r²SCAN+rVV10 run on Sc₄BiS₂ in Cmcm finished: density = 5.21 g cm⁻³, energy relative to competing phases = 10 meV atom⁻¹, crystal binding energy relative to isolated atoms = 5.17 eV per atom, N(EF) = 0.37 per eV per atom
r²SCAN run on HfZrN in P3̄m1 finished: shear modulus = 83 GPa, Young's modulus (Y) = 215 GPa